First-principles data

Re at a Σ = 5 (001) twist boundary in bcc Mo, one solute atom per 0.99 nm² | RPBE (remark: only its sign in r2SCAN was checked against measurements) | Rice-Wang change in the work of separation per solute atom (negative if embrittling) (solute left where the cleavage finds it): 0.40 eV